orthorhombic Ga$_{2}$InN$_{3}$ (C222$_{1}$) was studied in DFT (PBEsol), where its electron effective mass equals 0.09 m0. Within DFT (PBE), rhombohedral AlScO$_{3}$ (R32) (remark: doubtful) is found to have an electron effective mass of 1.87 m0. Within DFT (PBEsol), monoclinic LiBO$_{2}$ (P2$_{1}$/c) (at 6 gigapascals) (remark: doubtful) is found to have an electron effective mass of 1.78 m0. tetragonal MoWO$_{6}$ (P4/n) was studied in DFT (PBE) (remark: doubtful), where its electron effective mass equals 0.25 m0.